DFT results

Q: What does r2SCAN give for a (1 0 0)-oriented LuGdO3 surface [Pnma, orthorhombic] (terminated by 2 O over GdO, from the bulk band edges)?
A: The electron affinity is 1.33 eV.